Within hybrid DFT (HSE06), V_O defect in the interface region of a-SiO₂ on a-InGaZnO₄ (1.6 Å into the amorphous SiO2 from interface 1) (remark: one site in one model; shallow levels aren't counted) is found to have a thermodynamically stable charge state for all Fermi levels in the gap of amorphous InGaZnO₄ of 2 e.